DFT results

CsKH2F4 (I422) was studied in r²SCAN (remark: doubtful: it includes the strain energy of another functional's geometry), where its formation enthalpy equals -2.37 eV atom⁻¹.
V_N× in orthorhombic Nb₂CN (No. 25) (32-atom host supercell) was studied in AM05, where its electronic DOS in a window of about ±0.4 eV centered on the Fermi energy equals 0.495 states/eV per atom.
a (100)-oriented orthorhombic ordered Hf₀.₅Zr₀.₅Si surface (No. 31) (film thickness 5.6 Å) was studied in PBEsol, where its surface energy per unit area equals 2.05 J m-2.
A sheet of 1T-HfS2 (P-3m1) (2 layers) was studied in PBEsol, where its valence band maximum below the vacuum level equals 6.46 eV.
YLuAl2O6 (R32) was studied in r²SCAN, where its electron effective mass equals 1.20 mₑ.
Within PBE, V_Mn× in tetragonal MnFe₇N₂ (No. 123) (40-atom host supercell) is found to have an electronic DOS in a window of about ±0.4 eV centered on the Fermi energy of 0.996 states/eV per atom, a spin polarization near EF of -39.03 %, a net spin magnetic moment per cell of 78.55 μB and a maximum local spin moment of 3.618 μB.
rhombohedral ScBi₂FeO₆ (No. 146) was studied in SevenNet-0 (machine-learned potential) (remark: not the ground state), where its elastic stiffness coefficient c44 equals 37.84 GPa and its ν_VRH equals 0.285.
Co2PdNi (Pmmm) was studied in SevenNet-0 (machine-learned potential), where its lowest q = 0 optical phonon frequency ν_opt (minus sign if imaginary) equals 96.74 cm⁻¹.